Ti (P63/mmc), free-standing 0.58 nm diameter [0001] nanowire, 7 atoms per repeat by r2SCAN (remark: not checked against measurements; partly reconstructed from the ideal cut; magnetic here, unlike the bulk, perhaps spuriously) → excess energy over the bulk crystal (0 K) 1.661 eV/atom, excess energy per nominal surface area (0 K) 2.22 J/m²